Calculated properties

Ta3CrAl2C2 in P3m1, neutral Cr-on-Al antisite (12-fold site), 32-atom cell / HISS / density of states within about 0.4 eV of the Fermi energy 0.222 states/eV per atom / spin polarization ratio near the Fermi energy 7.00 % / total magnetic moment per cell 12.52 μB / largest local magnetic moment (spin contribution) 3.835 μB